Relaxed structures from a DFT study of S on C's site at the C core of the basal 90° Shockley partial in SiC (P63mc)

They can include metastable forms and reference structures, such as a clean host or a free molecule. Learned potentials proposed many of the starting structures, and made any amorphous part.

The defect in the dipole's cell (C447SSi448), relaxed in r2SCAN:
896
Lattice="19.5304 -20.1947 -1.4829 17.7455 20.1947 1.5496 0 0 12.3107" pbc="T T T"
C 7.008 -2.968 -0.072
Si 5.326 -2.264 -0.086
C 19.093 -17.971 -0.023
Si 20.891 -17.345 -0.019
C 20.981 -15.453 0.002
C 15.686 -15.423 -0.009
Si 17.459 -14.799 -0.001
Si 22.777 -14.83 0.012
C 17.498 -12.907 0.018
C 22.815 -12.926 0.032
Si 15.736 -12.273 0.016
Si 21.042 -12.288 0.028
C 10.431 -10.412 0.022
C 15.736 -10.394 0.031
C 21.053 -10.393 0.042
Si 13.963 -9.774 0.03
Si 19.273 -9.76 0.041
C 8.65 -7.952 0.004
C 13.942 -7.896 0.045
Si 10.423 -7.351 0.032
C 31.805 -5.318 0.03
Si 6.937 -4.849 -0.025
Si 28.175 -4.578 0.037
C 33.721 -2.813 0
C 28.165 -2.603 0.003
Si 31.954 -2.15 -0.018
Si 26.393 -12.321 0.051
C 26.4 -10.402 0.055
Si 24.621 -9.752 0.052
C 19.252 -7.864 0.056
C 24.615 -7.835 0.065
C 29.97 -7.827 0.053
Si 15.698 -7.257 0.053
Si 21.024 -7.233 0.064
Si 26.398 -7.181 0.067
C 10.417 -5.504 0.051
C 15.65 -5.375 0.072
C 20.971 -5.341 0.082
C 26.382 -5.259 0.08
Si 12.148 -4.818 0.068
Si 17.399 -4.728 0.079
Si 22.739 -4.695 0.092
C 12.107 -2.94 0.104
C 17.294 -2.837 0.098
C 22.626 -2.801 0.12
Si 10.348 -2.409 0.126
Si 15.504 -2.219 0.098
Si 20.8 -2.188 0.111
Si 26.224 -2.077 0.131
C 15.315 -0.332 0.107
C 20.587 -0.305 0.129
Si 13.513 0.286 0.126
Si 18.783 0.322 0.113
Si 24.05 0.369 0.192
C 25.843 -0.221 0.299
C 9.98 -0.578 0.394
C 8.435 -0.553 1.099
Si 4.615 0.346 1.233
C 29.612 -0.195 1.305
C 4.401 -2.907 1.448
Si 7.907 -2.377 1.447
C 2.856 -0.324 1.408
Si 31.399 0.387 1.429
C 4.939 2.184 1.45
Si 18.236 -17.332 1.517
C 23.66 -15.483 1.546
C 18.325 -15.441 1.535
Si 14.831 -14.773 1.532
Si 20.107 -14.812 1.543
Si 7.771 -7.353 1.537
C 7.786 -5.501 1.518
C 30.989 -2.76 1.534
Si 2.68 -2.227 1.46
Si 34.652 -2.187 1.533
Si 29.201 -2.052 1.502
C 34.86 -0.292 1.497
Si 36.658 0.333 1.512
C 31.581 2.276 1.502
Si 6.844 2.701 1.481
Si 33.353 2.884 1.518
Si 28.165 3.023 1.526
C 6.838 4.637 1.516
C 28.18 4.871 1.541
Si 29.948 5.455 1.54
C 12.209 9.781 1.549
Si 10.43 10.437 1.544
C 15.795 12.308 1.533
C 21.098 12.281 1.539
Si 17.578 12.927 1.531
Si 22.872 12.88 1.538
Si 12.237 12.973 1.53
C 17.631 14.82 1.513
C 22.908 14.757 1.517
Si 19.419 15.443 1.508
Si 14.088 15.483 1.508
C 19.529 17.342 1.483
Si 17.785 17.991 1.479
C 25.492 -12.96 1.582
C 14.857 -12.891 1.551
C 20.15 -12.915 1.562
Si 13.092 -12.267 1.551
Si 18.382 -12.282 1.56
Si 23.717 -12.302 1.574
C 13.088 -10.401 1.566
C 18.389 -10.394 1.576
C 23.727 -10.396 1.587
Si 11.314 -9.799 1.564
Si 16.614 -9.762 1.574
Si 21.944 -9.758 1.585
Si 27.292 -9.751 1.596
C 11.302 -7.937 1.574
C 16.589 -7.874 1.59
C 21.929 -7.854 1.6
C 27.294 -7.822 1.602
Si 13.055 -7.29 1.586
Si 18.353 -7.243 1.598
Si 23.707 -7.213 1.606
Si 29.077 -7.173 1.591
C 13.024 -5.418 1.608
C 18.299 -5.356 1.617
C 23.666 -5.314 1.625
C 29.088 -5.238 1.578
Si 9.55 -4.907 1.591
Si 14.761 -4.751 1.615
Si 20.057 -4.715 1.625
Si 30.917 -4.661 1.566
Si 25.445 -4.648 1.63
C 9.569 -3.082 1.635
C 14.678 -2.862 1.638
C 19.943 -2.823 1.647
Si 12.905 -2.259 1.643
Si 18.136 -2.202 1.643
C 10.583 2.115 1.6
C 15.954 2.204 1.631
C 21.255 2.229 1.639
C 26.431 2.391 1.637
Si 12.353 2.794 1.613
Si 17.713 2.838 1.628
Si 22.992 2.877 1.641
C 12.266 4.692 1.59
C 17.625 4.727 1.604
C 22.926 4.761 1.608
Si 8.642 5.284 1.559
Si 14.042 5.342 1.592
Si 19.387 5.365 1.603
Si 24.667 5.433 1.595
C 8.64 7.216 1.553
C 14.003 7.247 1.573
C 19.345 7.258 1.582
C 24.646 7.303 1.577
C 29.956 7.324 1.559
Si 12.213 7.87 1.564
Si 17.564 7.879 1.576
Si 22.872 7.894 1.579
Si 28.182 7.926 1.562
C 17.551 9.77 1.557
C 22.858 9.766 1.564
Si 15.776 10.406 1.551
Si 21.089 10.394 1.558
Si 26.4 10.382 1.565
C 25.352 -2.748 1.667
Si 23.49 -2.158 1.665
C 12.73 -0.37 1.667
C 17.94 -0.317 1.654
C 23.224 -0.28 1.716
Si 10.948 0.217 1.734
Si 16.131 0.31 1.657
Si 21.425 0.337 1.674
Si 26.623 0.545 1.881
Si 28.827 0.55 2.809
S 5.665 -0.359 2.914
Si 8.388 0.174 2.934
Si 6.951 -4.873 3.047
C 7.018 -3.015 2.992
Si 5.288 -2.497 3.005
C 32.225 -0.263 2.982
Si 2.034 0.322 2.977
Si 34.019 0.35 3.03
C 7.844 2.077 3
C 2.232 2.207 3
C 29.006 2.396 3.043
Si 4.049 2.818 3
Si 30.764 2.946 3.048
Si 5.943 5.311 3.044
Si 22.051 15.387 3.038
Si 16.765 15.461 3.048
C 16.878 17.36 3.026
C 19.094 -17.972 3.055
Si 20.892 -17.346 3.061
C 20.982 -15.454 3.079
C 15.687 -15.423 3.068
Si 17.46 -14.8 3.076
Si 22.777 -14.83 3.086
C 17.498 -12.907 3.095
C 22.815 -12.926 3.107
Si 15.736 -12.273 3.094
Si 21.042 -12.288 3.104
Si 26.393 -12.322 3.125
C 10.43 -10.41 3.1
C 15.736 -10.394 3.109
C 21.053 -10.394 3.12
C 26.4 -10.403 3.131
Si 13.963 -9.773 3.108
Si 19.273 -9.76 3.118
Si 24.621 -9.753 3.129
C 8.649 -7.946 3.085
C 13.942 -7.895 3.124
C 19.252 -7.864 3.134
C 24.616 -7.835 3.142
C 29.97 -7.827 3.13
Si 10.42 -7.341 3.113
Si 15.698 -7.255 3.132
Si 21.024 -7.233 3.141
Si 26.398 -7.181 3.144
C 10.412 -5.49 3.132
C 31.805 -5.318 3.108
Si 12.138 -4.796 3.144
Si 28.175 -4.578 3.115
C 33.723 -2.813 3.077
C 28.165 -2.603 3.08
Si 31.956 -2.15 3.059
C 34.198 2.24 3.055
Si 9.632 2.747 3.119
C 9.568 4.658 3.107
C 14.949 4.714 3.139
C 20.283 4.738 3.147
C 25.549 4.834 3.135
C 30.811 4.819 3.075
Si 11.35 5.316 3.123
Si 16.72 5.354 3.138
Si 22.036 5.382 3.143
Si 27.302 5.47 3.091
C 11.324 7.232 3.105
C 16.678 7.253 3.117
C 22 7.268 3.121
C 27.297 7.33 3.099
Si 9.537 7.862 3.093
Si 14.891 7.875 3.112
Si 20.223 7.882 3.118
Si 25.523 7.915 3.112
C 9.538 9.786 3.083
C 14.883 9.774 3.093
C 20.208 9.766 3.1
C 25.513 9.776 3.106
Si 13.105 10.417 3.087
Si 18.437 10.4 3.094
Si 23.739 10.385 3.1
C 13.123 12.328 3.071
C 18.451 12.295 3.074
C 23.74 12.259 3.084
Si 14.914 12.942 3.068
Si 20.227 12.907 3.074
C 14.966 14.839 3.05
C 20.272 14.796 3.053
C 15.649 -5.373 3.153
C 20.971 -5.341 3.161
C 26.382 -5.259 3.158
Si 17.397 -4.727 3.159
Si 22.739 -4.695 3.17
C 12.088 -2.91 3.172
C 17.289 -2.835 3.181
C 22.625 -2.801 3.199
Si 10.328 -2.324 3.17
Si 15.495 -2.217 3.185
Si 20.799 -2.188 3.19
Si 26.224 -2.077 3.209
C 10.165 -0.433 3.235
C 15.287 -0.332 3.209
C 20.586 -0.305 3.209
Si 13.466 0.28 3.239
Si 18.781 0.322 3.195
C 13.264 2.176 3.176
C 18.615 2.215 3.172
C 23.87 2.26 3.187
Si 15.036 2.82 3.168
Si 20.364 2.851 3.173
Si 25.572 2.972 3.173
Si 24.05 0.369 3.269
C 25.843 -0.221 3.377
C 7.732 -0.581 4.409
C 29.614 -0.195 4.382
C 2.857 -0.325 4.531
Si 31.401 0.387 4.506
C 4.934 2.185 4.543
Si 6.836 2.721 4.532
C 17.98 19.888 4.534
Si 18.236 -17.332 4.595
C 23.656 -15.467 4.625
C 18.326 -15.441 4.613
Si 14.831 -14.773 4.609
Si 20.108 -14.812 4.62
C 14.856 -12.891 4.629
C 20.151 -12.914 4.639
Si 13.091 -12.266 4.629
Si 18.383 -12.282 4.637
C 13.087 -10.4 4.643
Si 11.313 -9.797 4.641
C 11.301 -7.934 4.65
Si 7.772 -7.342 4.621
C 7.781 -5.486 4.609
Si 30.917 -4.662 4.644
C 4.4 -2.912 4.572
C 30.99 -2.76 4.611
Si 7.811 -2.35 4.57
Si 2.679 -2.229 4.554
Si 34.653 -2.187 4.611
Si 29.202 -2.052 4.58
C 34.861 -0.293 4.574
Si 36.658 0.332 4.592
C 31.581 2.276 4.579
Si 33.354 2.884 4.595
Si 28.165 3.023 4.603
C 6.834 4.649 4.574
C 28.18 4.871 4.619
Si 8.641 5.281 4.634
Si 29.948 5.455 4.618
C 8.64 7.215 4.631
C 29.955 7.324 4.637
Si 12.211 7.867 4.645
Si 28.181 7.927 4.64
C 12.208 9.78 4.629
C 17.55 9.769 4.635
C 22.858 9.767 4.642
Si 10.43 10.436 4.622
Si 15.776 10.406 4.629
Si 21.089 10.393 4.636
Si 26.4 10.386 4.644
C 15.795 12.309 4.611
C 21.096 12.28 4.617
Si 17.578 12.927 4.61
Si 22.87 12.88 4.619
Si 12.237 12.973 4.608
C 17.633 14.821 4.591
C 22.902 14.762 4.599
Si 19.421 15.442 4.589
Si 14.089 15.483 4.586
C 19.535 17.345 4.563
Si 17.788 17.991 4.56
C 25.492 -12.955 4.656
Si 23.716 -12.3 4.65
C 18.389 -10.394 4.653
C 23.727 -10.394 4.664
Si 16.614 -9.762 4.652
Si 21.944 -9.757 4.662
Si 27.291 -9.752 4.673
C 16.59 -7.873 4.668
C 21.929 -7.854 4.678
C 27.294 -7.823 4.68
Si 13.053 -7.285 4.662
Si 18.353 -7.242 4.675
Si 23.707 -7.213 4.684
Si 29.076 -7.174 4.668
C 13.016 -5.411 4.682
C 18.298 -5.355 4.695
C 23.666 -5.313 4.703
C 29.088 -5.238 4.656
Si 9.538 -4.861 4.657
Si 14.752 -4.745 4.693
Si 20.057 -4.715 4.703
Si 25.445 -4.648 4.707
C 9.534 -3.007 4.691
C 14.654 -2.854 4.718
C 19.941 -2.822 4.726
C 25.353 -2.748 4.744
Si 12.866 -2.248 4.729
Si 18.133 -2.201 4.722
Si 23.49 -2.158 4.742
C 17.935 -0.316 4.735
Si 4.604 0.347 4.676
Si 16.123 0.31 4.743
C 10.529 2.111 4.712
C 15.951 2.203 4.713
C 21.256 2.229 4.717
C 26.431 2.391 4.714
Si 12.322 2.772 4.71
Si 17.711 2.837 4.707
Si 22.992 2.877 4.719
C 12.252 4.678 4.672
C 17.624 4.727 4.682
C 22.926 4.761 4.686
Si 14.033 5.334 4.674
Si 19.386 5.364 4.681
Si 24.667 5.433 4.673
C 13.999 7.242 4.652
C 19.344 7.257 4.659
C 24.646 7.303 4.655
Si 17.563 7.878 4.654
Si 22.872 7.895 4.657
C 12.588 -0.371 4.801
C 23.225 -0.28 4.794
Si 21.426 0.338 4.752
Si 10.687 0.204 4.863
Si 26.623 0.546 4.958
Si 7.304 0.199 5.925
Si 28.827 0.55 5.885
C 19.092 -17.97 6.134
Si 20.89 -17.343 6.143
C 15.687 -15.423 6.145
Si 6.921 -4.858 6.138
C 6.97 -3.002 6.109
Si 5.295 -2.266 6.108
Si 31.956 -2.15 6.137
C 5.458 -0.364 6.111
C 32.225 -0.263 6.059
Si 2.012 0.32 6.087
Si 34.02 0.35 6.108
C 7.658 2.093 6.094
C 2.229 2.21 6.082
C 34.198 2.24 6.133
C 29.007 2.396 6.121
Si 4.048 2.842 6.096
Si 30.764 2.946 6.125
Si 5.94 5.32 6.117
C 13.123 12.328 6.149
Si 14.914 12.942 6.147
C 14.966 14.839 6.128
C 20.271 14.795 6.135
Si 22.051 15.384 6.148
Si 16.766 15.461 6.127
C 16.878 17.36 6.104
C 20.981 -15.45 6.158
Si 17.46 -14.799 6.153
Si 22.775 -14.823 6.168
C 17.498 -12.906 6.172
C 22.815 -12.921 6.186
Si 15.735 -12.272 6.171
Si 21.042 -12.286 6.182
Si 26.391 -12.321 6.204
C 10.43 -10.41 6.176
C 15.735 -10.393 6.186
C 21.052 -10.392 6.197
C 26.399 -10.402 6.209
Si 13.962 -9.772 6.184
Si 19.273 -9.759 6.196
Si 24.62 -9.752 6.207
C 8.648 -7.947 6.164
C 13.941 -7.893 6.198
C 19.252 -7.864 6.212
C 24.615 -7.835 6.22
C 29.97 -7.828 6.208
Si 10.416 -7.336 6.183
Si 15.696 -7.254 6.208
Si 21.023 -7.232 6.219
Si 26.398 -7.181 6.222
C 10.402 -5.481 6.198
C 15.645 -5.371 6.228
C 20.971 -5.341 6.238
C 26.382 -5.26 6.235
C 31.805 -5.319 6.185
Si 12.132 -4.8 6.223
Si 17.394 -4.726 6.236
Si 22.739 -4.695 6.247
Si 28.176 -4.578 6.192
C 33.723 -2.813 6.155
C 28.166 -2.604 6.157
C 18.616 2.215 6.249
Si 9.538 2.674 6.212
Si 15.03 2.817 6.247
Si 20.365 2.851 6.25
C 9.528 4.618 6.192
C 14.945 4.711 6.218
C 20.283 4.738 6.224
C 25.549 4.834 6.212
C 30.811 4.819 6.152
Si 11.325 5.291 6.202
Si 16.717 5.352 6.216
Si 22.036 5.382 6.22
Si 27.302 5.47 6.168
C 11.314 7.218 6.183
C 16.676 7.251 6.196
C 22 7.268 6.199
C 27.297 7.33 6.177
Si 9.533 7.861 6.171
Si 14.889 7.872 6.189
Si 20.223 7.881 6.195
Si 25.523 7.916 6.19
C 9.537 9.785 6.161
C 14.883 9.772 6.171
C 20.207 9.765 6.177
C 25.513 9.777 6.184
Si 13.105 10.416 6.165
Si 18.436 10.399 6.171
Si 23.74 10.387 6.178
C 18.45 12.294 6.152
C 23.741 12.262 6.163
Si 20.225 12.907 6.153
C 12.067 -2.916 6.259
C 17.281 -2.834 6.257
C 22.625 -2.801 6.276
Si 10.293 -2.374 6.275
Si 15.483 -2.215 6.26
Si 20.799 -2.188 6.267
Si 26.225 -2.077 6.286
C 15.263 -0.331 6.285
C 20.586 -0.304 6.286
Si 13.427 0.278 6.319
Si 18.782 0.323 6.272
Si 24.052 0.369 6.346
C 13.258 2.173 6.259
C 23.871 2.26 6.264
Si 25.572 2.972 6.251
C 9.859 -0.547 6.542
C 25.845 -0.221 6.454
C 8.238 -0.55 7.299
C 29.612 -0.195 7.459
C 4.4 -2.889 7.641
Si 7.869 -2.386 7.61
Si 2.68 -2.22 7.639
C 2.856 -0.321 7.623
Si 4.663 0.3 7.628
Si 31.4 0.387 7.583
C 4.912 2.189 7.63
Si 6.766 2.771 7.623
C 19.53 17.343 7.647
Si 17.785 17.99 7.642
C 17.965 19.888 7.62
Si 18.234 -17.33 7.673
C 23.652 -15.466 7.707
C 18.325 -15.439 7.691
Si 14.831 -14.773 7.687
Si 20.107 -14.809 7.699
C 14.856 -12.891 7.706
C 20.151 -12.912 7.717
C 25.489 -12.947 7.74
Si 13.091 -12.266 7.706
Si 18.382 -12.281 7.715
Si 23.714 -12.295 7.73
C 13.087 -10.4 7.72
C 18.388 -10.393 7.731
C 23.726 -10.391 7.742
Si 11.312 -9.797 7.716
Si 16.613 -9.762 7.729
Si 21.943 -9.756 7.74
C 11.299 -7.933 7.722
C 16.589 -7.873 7.744
Si 7.767 -7.349 7.698
Si 13.052 -7.288 7.738
Si 29.076 -7.174 7.746
C 7.775 -5.496 7.684
C 29.088 -5.239 7.733
Si 9.537 -4.903 7.745
Si 30.917 -4.662 7.721
C 30.99 -2.76 7.688
Si 34.651 -2.187 7.69
Si 29.201 -2.052 7.657
C 34.856 -0.293 7.655
Si 36.653 0.333 7.677
C 31.581 2.276 7.656
Si 33.353 2.884 7.672
Si 28.166 3.023 7.681
C 6.816 4.677 7.665
C 12.242 4.671 7.749
C 28.18 4.871 7.696
Si 8.629 5.282 7.714
Si 14.027 5.33 7.749
Si 24.668 5.433 7.75
Si 29.948 5.455 7.695
C 8.638 7.215 7.709
C 13.995 7.239 7.73
C 19.344 7.257 7.737
C 24.646 7.303 7.732
C 29.955 7.324 7.714
Si 12.207 7.862 7.721
Si 17.562 7.878 7.732
Si 22.872 7.895 7.734
Si 28.181 7.927 7.717
C 12.207 9.776 7.705
C 17.55 9.769 7.713
C 22.857 9.767 7.719
Si 10.429 10.435 7.699
Si 15.775 10.405 7.707
Si 21.088 10.392 7.714
Si 26.399 10.385 7.721
C 15.794 12.308 7.689
C 21.094 12.277 7.695
Si 17.577 12.927 7.688
Si 22.868 12.876 7.7
Si 12.237 12.973 7.685
C 22.896 14.747 7.686
C 17.631 14.82 7.67
Si 19.419 15.443 7.671
Si 14.089 15.483 7.663
Si 27.291 -9.752 7.752
C 21.929 -7.853 7.755
C 27.294 -7.823 7.758
Si 18.353 -7.242 7.752
Si 23.707 -7.213 7.762
C 13.016 -5.415 7.758
C 18.298 -5.355 7.771
C 23.667 -5.313 7.78
Si 14.751 -4.747 7.769
Si 20.057 -4.715 7.78
Si 25.445 -4.648 7.785
C 9.546 -3.072 7.798
C 14.65 -2.855 7.795
C 19.94 -2.822 7.802
C 25.353 -2.748 7.822
Si 12.86 -2.254 7.807
Si 18.132 -2.201 7.796
Si 23.491 -2.158 7.82
C 17.932 -0.315 7.809
Si 16.117 0.31 7.813
Si 21.429 0.338 7.828
C 10.511 2.087 7.789
C 15.951 2.203 7.787
C 21.257 2.229 7.793
C 26.431 2.391 7.792
Si 12.309 2.767 7.783
Si 17.711 2.837 7.783
Si 22.993 2.877 7.796
C 17.623 4.726 7.759
C 22.927 4.761 7.763
Si 19.386 5.364 7.758
C 12.569 -0.374 7.881
C 23.226 -0.28 7.871
Si 10.681 0.187 7.996
Si 26.623 0.545 8.036
Si 7.473 0.208 8.934
Si 28.827 0.55 8.963
C 5.588 -0.364 9.084
C 32.221 -0.263 9.137
C 7.678 2.105 9.145
C 19.089 -17.968 9.212
Si 20.886 -17.339 9.216
C 15.686 -15.423 9.223
C 20.979 -15.447 9.237
Si 17.459 -14.799 9.232
Si 22.773 -14.821 9.244
Si 15.736 -12.273 9.249
C 8.648 -7.95 9.241
Si 6.93 -4.851 9.208
C 6.997 -2.979 9.167
C 33.72 -2.813 9.233
C 28.165 -2.604 9.235
Si 5.316 -2.26 9.157
Si 31.954 -2.15 9.215
Si 2.023 0.322 9.155
Si 34.014 0.35 9.185
C 2.223 2.215 9.164
C 34.196 2.24 9.21
C 29.007 2.397 9.198
Si 4.041 2.835 9.165
Si 30.764 2.946 9.203
C 30.811 4.819 9.229
Si 5.93 5.332 9.204
Si 27.303 5.47 9.246
Si 9.533 7.862 9.248
C 9.537 9.786 9.239
C 14.882 9.772 9.248
Si 13.104 10.415 9.241
Si 18.437 10.4 9.249
C 13.122 12.327 9.226
C 18.452 12.296 9.23
C 23.739 12.256 9.242
Si 14.914 12.942 9.224
Si 20.228 12.911 9.231
C 14.965 14.839 9.206
C 20.274 14.8 9.213
Si 22.054 15.411 9.216
Si 16.765 15.461 9.205
C 16.876 17.359 9.184
C 17.499 -12.906 9.25
C 22.814 -12.92 9.265
Si 21.041 -12.285 9.261
Si 26.391 -12.321 9.285
C 10.43 -10.41 9.254
C 15.736 -10.394 9.264
C 21.052 -10.392 9.275
C 26.399 -10.402 9.289
Si 13.963 -9.774 9.262
Si 19.272 -9.759 9.273
Si 24.62 -9.752 9.286
C 13.941 -7.896 9.275
C 19.251 -7.864 9.289
C 24.615 -7.835 9.298
C 29.97 -7.827 9.286
Si 10.42 -7.349 9.264
Si 15.697 -7.255 9.285
Si 21.023 -7.232 9.296
Si 26.398 -7.181 9.3
C 10.409 -5.5 9.282
C 15.647 -5.373 9.304
C 20.971 -5.341 9.315
C 26.382 -5.259 9.313
C 31.804 -5.319 9.263
Si 12.138 -4.812 9.302
Si 17.395 -4.726 9.312
Si 22.74 -4.695 9.324
Si 28.176 -4.578 9.27
C 12.083 -2.928 9.342
C 17.284 -2.834 9.332
Si 15.488 -2.217 9.334
Si 20.8 -2.188 9.343
Si 18.787 0.323 9.343
C 13.258 2.172 9.328
C 18.618 2.216 9.324
C 23.871 2.26 9.342
Si 9.55 2.688 9.286
Si 15.031 2.818 9.319
Si 20.367 2.851 9.326
Si 25.572 2.972 9.328
C 9.532 4.624 9.269
C 14.945 4.711 9.293
C 20.284 4.738 9.301
C 25.549 4.834 9.29
Si 11.326 5.295 9.28
Si 16.718 5.353 9.293
Si 22.037 5.382 9.298
C 11.314 7.219 9.262
C 16.676 7.252 9.273
C 22 7.268 9.276
C 27.297 7.33 9.254
Si 14.888 7.872 9.266
Si 20.224 7.882 9.273
Si 25.523 7.915 9.267
C 20.207 9.765 9.255
C 25.513 9.775 9.261
Si 23.739 10.384 9.257
C 22.626 -2.801 9.353
Si 10.316 -2.402 9.366
Si 26.225 -2.077 9.364
C 15.269 -0.331 9.356
C 20.59 -0.304 9.36
Si 13.436 0.279 9.389
Si 24.051 0.369 9.424
C 25.844 -0.221 9.532
C 9.896 -0.57 9.655
C 8.306 -0.554 10.354
C 29.612 -0.195 10.538
Si 4.744 0.291 10.623
C 4.418 -2.881 10.706
Si 7.891 -2.385 10.681
Si 2.693 -2.219 10.703
Si 29.201 -2.052 10.735
C 2.905 -0.321 10.673
C 34.85 -0.292 10.73
Si 36.644 0.335 10.746
Si 31.399 0.387 10.662
C 4.932 2.183 10.691
C 31.581 2.276 10.735
Si 6.784 2.764 10.694
C 6.824 4.671 10.74
C 17.631 14.82 10.748
Si 19.419 15.445 10.747
Si 14.088 15.483 10.741
C 19.527 17.342 10.727
Si 17.785 17.992 10.721
C 17.967 19.89 10.702
Si 18.234 -17.33 10.751
C 23.657 -15.467 10.78
C 18.324 -15.44 10.769
Si 14.831 -14.773 10.765
Si 20.106 -14.81 10.777
C 25.493 -12.958 10.82
C 14.857 -12.891 10.784
C 20.15 -12.913 10.796
Si 13.092 -12.267 10.784
Si 18.382 -12.281 10.793
Si 23.716 -12.301 10.809
C 13.089 -10.401 10.798
C 18.389 -10.393 10.808
C 23.727 -10.395 10.821
Si 11.314 -9.801 10.795
Si 16.613 -9.762 10.807
Si 21.944 -9.758 10.818
Si 27.292 -9.751 10.83
C 11.303 -7.94 10.803
C 16.589 -7.874 10.822
C 21.929 -7.854 10.833
C 27.294 -7.822 10.835
Si 7.768 -7.348 10.774
Si 13.056 -7.294 10.816
Si 18.353 -7.243 10.83
Si 23.707 -7.213 10.84
Si 29.076 -7.174 10.824
C 7.777 -5.492 10.759
C 13.023 -5.423 10.835
C 18.299 -5.356 10.848
C 29.088 -5.238 10.811
Si 9.543 -4.913 10.825
Si 14.757 -4.75 10.847
Si 30.917 -4.662 10.799
C 30.989 -2.76 10.767
Si 34.649 -2.187 10.767
Si 33.353 2.884 10.751
Si 28.166 3.023 10.759
C 12.248 4.675 10.825
C 17.626 4.728 10.835
C 22.927 4.761 10.841
C 28.18 4.871 10.774
Si 8.634 5.285 10.792
Si 14.031 5.333 10.826
Si 19.388 5.365 10.835
Si 24.668 5.432 10.828
Si 29.948 5.455 10.773
C 8.639 7.217 10.787
C 13.997 7.241 10.807
C 19.345 7.258 10.814
C 24.646 7.302 10.81
C 29.955 7.324 10.792
Si 12.208 7.864 10.798
Si 17.563 7.879 10.808
Si 22.872 7.894 10.812
Si 28.182 7.926 10.794
C 12.207 9.778 10.782
C 17.551 9.77 10.79
C 22.857 9.765 10.797
Si 10.429 10.436 10.777
Si 15.776 10.406 10.783
Si 21.089 10.394 10.791
Si 26.399 10.383 10.799
C 15.795 12.308 10.766
C 21.097 12.28 10.773
Si 17.578 12.927 10.765
Si 22.87 12.883 10.775
Si 12.237 12.973 10.763
C 22.902 14.759 10.757
C 23.666 -5.313 10.858
Si 20.058 -4.715 10.857
Si 25.445 -4.648 10.863
C 9.559 -3.085 10.881
C 14.664 -2.859 10.871
C 19.944 -2.823 10.878
C 25.353 -2.748 10.9
Si 12.881 -2.258 10.885
Si 18.138 -2.202 10.871
Si 23.49 -2.158 10.897
C 17.945 -0.316 10.879
C 23.225 -0.28 10.949
Si 16.14 0.311 10.878
Si 21.427 0.337 10.906
C 10.529 2.086 10.858
C 15.959 2.204 10.858
C 21.256 2.229 10.871
C 26.431 2.391 10.87
Si 12.323 2.771 10.856
Si 17.716 2.839 10.858
Si 22.992 2.877 10.874
C 12.608 -0.374 10.954
Si 10.733 0.181 11.081
Si 26.623 0.545 11.115
Si 7.531 0.213 12.031
Si 28.826 0.55 12.042
C 5.614 -0.367 12.135
C 32.222 -0.263 12.216
Si 2.013 0.323 12.192
C 7.709 2.1 12.214
C 2.23 2.214 12.232
Si 4.052 2.843 12.225
Si 34.016 0.35 12.264
C 34.196 2.24 12.289
C 29.006 2.396 12.276
Si 30.763 2.946 12.281
C 9.541 4.631 12.343
C 30.811 4.819 12.307
Si 5.942 5.314 12.288
Si 27.303 5.47 12.324
C 11.317 7.224 12.339
C 16.679 7.254 12.35
C 27.298 7.33 12.332
Si 9.535 7.864 12.326
Si 14.892 7.875 12.342
Si 25.522 7.914 12.345
C 9.538 9.787 12.316
C 14.883 9.774 12.325
C 20.208 9.766 12.333
C 25.513 9.773 12.339
Si 13.105 10.417 12.318
Si 18.438 10.401 12.326
Si 23.74 10.384 12.333
C 13.122 12.328 12.304
C 18.453 12.297 12.307
C 23.74 12.256 12.316
Si 14.914 12.942 12.301
Si 20.23 12.913 12.307
C 14.964 14.839 12.284
C 20.279 14.802 12.288
Si 22.061 15.416 12.285
Si 16.763 15.461 12.281
C 16.872 17.358 12.26
C 13.283 2.179 12.395
C 18.616 2.215 12.403
C 23.87 2.26 12.42
Si 9.583 2.699 12.357
Si 15.046 2.825 12.393
Si 20.365 2.851 12.405
Si 25.572 2.972 12.406
C 14.953 4.717 12.369
C 20.283 4.738 12.379
C 25.549 4.834 12.368
Si 11.335 5.302 12.356
Si 16.723 5.356 12.369
Si 22.036 5.381 12.376
C 22 7.267 12.354
Si 20.224 7.882 12.351
C 17.964 19.889 13.76
